DFT results

Ga5 Mg2 Zn1 [Cmmm, orthorhombic] by PET-MAD-S 1.6 (machine-learned potential) => B$_0$ 56 GPa
Al1 Rb1 S4 Zn2 [I-42m, tetragonal] by PBEsol => B$_0$ 49 GPa
Ag1 As1 Cu2 Te4 [Pmn2$_1$, orthorhombic] by r2SCAN => B$_0$ 52 GPa
Ag2 Se2 Sr1 [P-3m1, trigonal] by PBEsol => B$_0$ 57 GPa
Li3 Se2 Ta1 Te2 [Cmm2, orthorhombic] by PBEsol => B$_0$ 9 GPa
Al3 Ir1 Rh2 [P4/mmm, tetragonal] by PET-OMAD-S (machine-learned potential) => B$_0$ 202 GPa
Ge1 H6 Rb2 Si1 [Pm, monoclinic] by N12 => B$_0$ 10 GPa
GaSn2 [C2/m] by PBEsol => B$_0$ 54 GPa
Cd1 Hg3 S1 Se1 Te2 [Cm, monoclinic] by Stillinger-Weber (force field) => B$_0$ 49 GPa
Br6 Ca1 In2 Pb1 [R3, rhombohedral] by PBEsol => B$_0$ 20 GPa
Zr6AlN [R-3] by MACE-MPA-0 (machine-learned potential) => B$_0$ 103 GPa
In1 Mg9 Sn2 [P4/mmm, tetragonal] by PBEsol => B$_0$ 45 GPa